First-principles data

- ordered Hf0.5Zr0.5O2 in Pc, monoclinic, Ta_Hf-V_O, polar orthorhombic phase, Hf and Zr in alternate (001) planes, charge 0, spin 1/2, on the O site with 2 Hf and 2 Zr at a mean 2.19 Å, about C1 symmetry, nucleus: Ta with 6 O at 2.03 to 2.18 Å, part of the defect and with the most spin: DD-PBE0 on HSE06 geometries (remark: transition-metal guests' couplings missed their lab check; much of the isotropic part may be the PAW potential's error; the PAW potential made test molecules' isotropic parts too large; the orbital term is left out, and may be large; the isotropic part lacks core polarization) A_iso(¹⁸¹Ta) -322 MHz
- baddeleyite (ZrO2), Si_Zr-Ta_Zr, charge 0, spin 1/2, about C1 symmetry, nucleus: Ta with 7 O at 1.95 to 2.27 Å, part of the defect, 3.74 Å from the atom with the most spin: HSE06 (remark: transition-metal guests' couplings missed their lab check; this charge is never the stable one; the PAW potential made test molecules' isotropic parts too large; the isotropic part lacks core polarization; in a test radical the isotropic part was over 25% off the all-electron value) A_iso(¹⁸¹Ta) -8.56 MHz